DFT results

formula, space group, method, ΔE_mix vs. Imm2 Zn3S2Te and Imm2 Cd3S2Te [meV atom⁻¹]
ZnCd2S2Te, Cm, DFT-PBEsol, 12.12